Formula & Space group & Theory & Remark & Result \\
\hline
Ba$_{2}$ZnPb intermetallic & #225 & PBEsol+D3(BJ) & - & arithmetic mean of the Voigt and Reuss shear moduli 21.29 GPa; Young's modulus E in the Hill approximation 53.62 GPa; C11 54.09 GPa; C12 28.68 GPa; C44 30.08 GPa; Hill-averaged Poisson ratio 0.260 \\
rubidium lutetium selenide RbLuSe$_{2}$ & #166 & DFT-PBEsol & - & arithmetic mean of the Voigt and Reuss shear moduli 25.64 GPa; Young's modulus E in the Hill approximation 63.56 GPa; C11 77.79 GPa; C12 20.52 GPa; C13 23.56 GPa \\
Pt$_{3}$Pd$_{2}$ intermetallic & #164 & EAM (force field) & - & arithmetic mean of the Voigt and Reuss shear moduli 62.23 GPa; Young's modulus E in the Hill approximation 173.1 GPa; C11 380.6 GPa; C12 237.6 GPa; C13 202.5 GPa; C33 335.8 GPa \\
MnSbO$_{2}$I & #11 & DFT-r2SCAN & not the ground state & arithmetic mean of the Voigt and Reuss shear moduli 15.14 GPa; Young's modulus E in the Hill approximation 39.33 GPa; maximum site-projected spin moment 4.277 Bohr magnetons; Hill-averaged Poisson ratio 0.298; polycrystalline P-wave velocity 3.210 km/s; speed of sound (shear waves, polycrystal) 1.721 km/s \\
yttrium indium gallium nitride Y$_{2}$InGaN$_{4}$ & #38 & PET-MAD-S 1.6 (machine-learned potential) & - & arithmetic mean of the Voigt and Reuss shear moduli 38.77 GPa; Young's modulus E in the Hill approximation 105.5 GPa; Γ-point frequency of the computational cell's topmost phonon branch 606.9 cm⁻¹; Hill-averaged Poisson ratio 0.361; polycrystalline P-wave velocity 5.690 km/s; speed of sound (shear waves, polycrystal) 2.652 km/s \\
BeCdGe$_{2}$As$_{4}$ & #82 & PET-OMat-S (machine-learned potential) & - & arithmetic mean of the Voigt and Reuss shear moduli 33.32 GPa; Young's modulus E in the Hill approximation 84.04 GPa; C11 89.34 GPa; C12 43.77 GPa; C13 43.15 GPa; C33 89.03 GPa \\
Sn$_{2}$SiGe$_{3}$ & #8 & PET-OMAD-S (machine-learned potential) & - & arithmetic mean of the Voigt and Reuss shear moduli 28.74 GPa; Young's modulus E in the Hill approximation 73.70 GPa; Hill-averaged Poisson ratio 0.282; hardness (Vickers, empirical estimate) 4.340 GPa; polycrystalline P-wave velocity 4.281 km/s; speed of sound (shear waves, polycrystal) 2.358 km/s \\
thallium gallium aluminum arsenide TlGa$_{3}$Al$_{2}$As$_{6}$ & #156 & GFN1-xTB (tight binding) & - & arithmetic mean of the Voigt and Reuss shear moduli 22.02 GPa; Young's modulus E in the Hill approximation 57.91 GPa; C11 85.54 GPa; C12 38.91 GPa; C13 28.43 GPa; C33 108.1 GPa \\
Ba$_{2}$AlSbO$_{6}$ & #225 & PET-OMAD-S (machine-learned potential) & - & arithmetic mean of the Voigt and Reuss shear moduli 96.87 GPa; Young's modulus E in the Hill approximation 240.6 GPa; C11 240.3 GPa; C12 113.0 GPa; C44 128.4 GPa; Hill-averaged Poisson ratio 0.242 \\
Pt$_{7}$Au intermetallic & #225 & EAM (force field) & - & arithmetic mean of the Voigt and Reuss shear moduli 52.43 GPa; Young's modulus E in the Hill approximation 147.6 GPa; C11 316.9 GPa; C12 242.1 GPa; C44 65.70 GPa; Hill-averaged Poisson ratio 0.408 \\
SnPb$_{3}$Ge$_{4}$Si$_{4}$ & #1 & MACE-MPA-0 (machine-learned potential) & - & arithmetic mean of the Voigt and Reuss shear moduli 17.11 GPa; Young's modulus E in the Hill approximation 45.67 GPa; Γ-point frequency of the computational cell's topmost phonon branch 341.9 cm⁻¹; mixing energy relative to SnGeSi and PbGeSi in the C2/m structure 4.919 meV per atom; Hill-averaged Poisson ratio 0.335; polycrystalline P-wave velocity 3.420 km/s \\
NbMnFeSn intermetallic & #216 & DFT (LDA) & - & arithmetic mean of the Voigt and Reuss shear moduli 112.4 GPa; Young's modulus E in the Hill approximation 291.2 GPa; C11 387.9 GPa; C12 161.3 GPa; C44 111.8 GPa; Hill-averaged Poisson ratio 0.295 \\
potassium indium oxide KInO$_{2}$ & #33 & MACE-MPA-0+D3(BJ) (machine-learned potential) & - & arithmetic mean of the Voigt and Reuss shear moduli 19.79 GPa; Young's modulus E in the Hill approximation 50.72 GPa; Hill-averaged Poisson ratio 0.281; polycrystalline P-wave velocity 3.887 km/s; speed of sound (shear waves, polycrystal) 2.144 km/s; Θ$_{D}$ (elastic) 271.8 K \\
lead germanide PbGe$_{2}$ & #164 & PET-MAD-S 1.6 (machine-learned potential) & - & arithmetic mean of the Voigt and Reuss shear moduli 21.61 GPa; Young's modulus E in the Hill approximation 56.37 GPa; C11 81.99 GPa; C12 32.78 GPa; C13 30.37 GPa; C33 80.60 GPa \\
Si$_{5}$Sn & #119 & PET-MAD-S 1.6 (machine-learned potential) & - & arithmetic mean of the Voigt and Reuss shear moduli 45.45 GPa; Young's modulus E in the Hill approximation 113.9 GPa; C11 141.9 GPa; C12 33.58 GPa; C13 54.55 GPa; C33 123.3 GPa \\
barium strontium oxide BaSr$_{3}$O$_{3}$ & #160 & MACE-MPA-0+D3(BJ) (machine-learned potential) & - & arithmetic mean of the Voigt and Reuss shear moduli 11.07 GPa; Young's modulus E in the Hill approximation 29.19 GPa; Γ-point frequency of the computational cell's topmost phonon branch 334.5 cm⁻¹; mixing energy relative to Ba$_{4}$O$_{3}$ and Sr$_{4}$O$_{3}$ in the P$\bar{4}$3m structure 2.195 meV per atom; Hill-averaged Poisson ratio 0.318; polycrystalline P-wave velocity 3.299 km/s \\
Mg$_{2}$Au$_{4}$Se$_{5}$S$_{3}$ & #1 & PET-OMat-S (machine-learned potential) & - & arithmetic mean of the Voigt and Reuss shear moduli 21.93 GPa; Young's modulus E in the Hill approximation 57.51 GPa; Γ-point frequency of the computational cell's topmost phonon branch 334.5 cm⁻¹; mixing energy relative to MgAu$_{2}$Se$_{4}$ and MgAu$_{2}$S$_{4}$ in the I41/a structure 2.212 meV per atom; Hill-averaged Poisson ratio 0.311; polycrystalline P-wave velocity 3.326 km/s \\
Al3GaN4 & Cm & DFT-PBEsol & - & arithmetic mean of the Voigt and Reuss shear moduli 116.0 GPa; Young's modulus E in the Hill approximation 291.5 GPa; Γ-point frequency of the computational cell's topmost phonon branch 711.0 cm⁻¹; mixing energy relative to AlN and GaN in the P63mc structure 4.904 meV per atom; Hill-averaged Poisson ratio 0.256; hardness (Vickers, empirical estimate) 17.52 GPa \\
Sr$_{4}$PbTeSe$_{4}$ & #87 & MACE-MPA-0 (machine-learned potential) & - & arithmetic mean of the Voigt and Reuss shear moduli 25.92 GPa; Young's modulus E in the Hill approximation 64.40 GPa; C11 85.20 GPa; C12 22.11 GPa; C13 16.62 GPa; C33 93.78 GPa \\
gold silver chloride AuAgCl$_{6}$ & #148 & PET-MAD-S 1.6 (machine-learned potential) & - & arithmetic mean of the Voigt and Reuss shear moduli 11.28 GPa; Young's modulus E in the Hill approximation 28.74 GPa; C11 30.82 GPa; C12 6.79 GPa; C13 21.30 GPa; C33 52.97 GPa \\
VNb$_{3}$C$_{2}$P$_{2}$ & #156 & PET-MAD-S 1.6 (machine-learned potential) & - & arithmetic mean of the Voigt and Reuss shear moduli 131.0 GPa; Young's modulus E in the Hill approximation 326.6 GPa; C11 341.3 GPa; C12 129.5 GPa; C13 150.8 GPa; C33 397.9 GPa \\
Zn$_{5}$Se$_{3}$Te$_{2}$ & #160 & PET-OMAD-S (machine-learned potential) & - & arithmetic mean of the Voigt and Reuss shear moduli 24.28 GPa; Young's modulus E in the Hill approximation 63.64 GPa; C11 94.66 GPa; C12 38.82 GPa; C13 33.93 GPa; C33 100.8 GPa \\
cesium magnesium antimonide CsMgSb & #129 & PET-OMat-S+D3(BJ) (machine-learned potential) & - & arithmetic mean of the Voigt and Reuss shear moduli 12.22 GPa; Young's modulus E in the Hill approximation 30.63 GPa; C11 45.24 GPa; C12 9.30 GPa; C13 12.81 GPa; C33 28.82 GPa \\
CdAsP & #5 & PET-MAD-S 1.6 (machine-learned potential) & - & arithmetic mean of the Voigt and Reuss shear moduli 22.59 GPa; Young's modulus E in the Hill approximation 57.53 GPa; Hill-averaged Poisson ratio 0.274; polycrystalline P-wave velocity 3.796 km/s; speed of sound (shear waves, polycrystal) 2.119 km/s; Θ$_{D}$ (elastic) 243.4 K \\